1. SrCeN2 [R-3m]: r2SCAN (remark: doubtful) electron effective mass 6.96 electron masses
2. EuLiTeH [P4/nmm, tetragonal]: r2SCAN (remark: doubtful: the gap is so narrow that the bands may be inverted) electron effective mass 0.48 electron masses